DFT results

When Sc12MgIn3 [P4/mmm] is calculated with r²SCAN, the ΔE_f is -0.3 eV atom⁻¹.

We ran r²SCAN on tetragonal ZnY4S3 [#139] and found that its ΔE_f is -1.8 eV atom⁻¹.